AsGe2P (Cm), two-dimensional (2D) nanosheet, 1L
functional: PBE0@PBE
remark: doubtful
ionization potential: 5.93 eV

Ba2Ag2PBi (P-6m2), (11-20) surface, 9.4 Å film
functional: GGA-PBEsol
ionization potential: 3.62 eV